Simulation summary

- ScTi₂PtN (100) surface (space group #140), 11.4 Å thick film: r2SCAN electron work function 3.08 eV
- Sr₂InSn (110) surface (space group #225), 5.6 Å thick film: PBEsol electron work function 2.80 eV